Compound; Case; Method; Remark; Core-level O 1s binding-energy shift (relative to its element's mean in the defect-free film) [eV]
InGaZnO4 (amorphous, low density, 4.75 g/cm³); "O atom (of a hydroxyl; neighbours Ga at 2.04 Å (which has 5 O), In at 2.26 Å (5 O), In at 2.42 Å (6 O); H at 0.976 Å; 0.98 Å from the defect) at interstitial H (charge +1; as a hydroxyl; nearest metals Ga at 2.5 Å, In at 2.8 Å, In at 2.9 Å, In at 3.0 Å and In at 3.0 Å)"; r2SCAN ΔSCF; "a learned potential made the glass; includes a lasting rearrangement of the glass; without the cell's charged background, about 0.2 eV higher per unit of positive charge"; 1.25